DFT results

| formula | symmetry | method | remark | result |
|---|---|---|---|---|
| CoNi4Au3 | Cmmm, orthorhombic | HISS | doubtful: the cell isn't fully relaxed | electronic density of states near the Fermi level (within about 0.2 eV) 0.279 states/eV per atom; spin polarization ratio near the Fermi energy -4.65 %; maximum local spin moment 1.980 μ_B |
| In2SnGeS4 | P2/m, monoclinic | GGA-PBEsol | - | electronic density of states near the Fermi level (within about 0.2 eV) 0.413 states/eV per atom |
| Au2HgSiS2Se2 | Fmm2, orthorhombic | GGA-PBEsol | - | ΔE_f -0.2 eV per atom |
| ZrV2WN2 | I-4m2 | GAM | - | electronic density of states near the Fermi level (within about 0.4 eV) 0.518 states/eV per atom |